{"formula": "diffusion of the interstitial O along the coincidence interface of B20 CoSi(001) with Ti-terminated TiN(111)", "case": "coincidence-site match of 6:15 surface cells, θ = 0°, TiN strain 1.5%, -2.4%", "xc": "r²SCAN", "remark": "this method missed its lab check; an idealized interface; the host has moments that may be an artifact; not relaxed in its magnetic state; r2SCAN probably overstates its magnetism; the interface was relaxed in a higher electronic state", "defect segregation energy, E_seg, from the CoSi bulk to the boundary (negative for attraction) [eV]": -4.01}